Calculated properties

C₆H₁₆CoN₁₀O₈ (space group P-1), biaxially strained by +3.6% in the (001) plane by HSE06+D3 -> longest O–X distance (X = first-shell neighbor) 1.264 angstrom
LuAlLa₂O₆ (space group Pm), uniaxial [001] strain of +2% by GGA-PBEsol -> longest O–X distance (X = first-shell neighbor) 2.456 angstrom, strain averaged over the two transverse directions -0.615 %
C26H28N4O2 (space group P21/c), at 1 GPa by rVV10 -> longest O–X distance (X = first-shell neighbor) 1.250 angstrom
Sr2ZrIrO6 (space group C2/m), at 2 GPa by r²SCAN -> longest O–X distance (X = first-shell neighbor) 2.063 angstrom, relative volume change -1.084 %
C8H8N18O8 (space group P-1), +2% biaxial strain in the (001) plane by HSE06+D3 -> longest O–X distance (X = first-shell neighbor) 1.225 angstrom, strain component in the direction normal to (001) -1.417 %
disodium selenate (space group Cmcm), uniaxial [010] strain of -0.75% by r²SCAN -> longest O–X distance (X = first-shell neighbor) 1.664 angstrom, strain averaged over the two transverse directions 0.153 %
C₁₂H₈O₄S₄ (space group C222₁), biaxially strained by +1.2% in the (001) plane by r2SCAN+D3(BJ) -> longest O–X distance (X = first-shell neighbor) 1.450 angstrom, strain component in the direction normal to (001) -0.481 %
C₁₀H₂₄P₂O₄ (space group C2/m), uniaxial [001] strain of +1% by rVV10 -> longest O–X distance (X = first-shell neighbor) 1.270 angstrom, strain averaged over the two transverse directions -0.379 %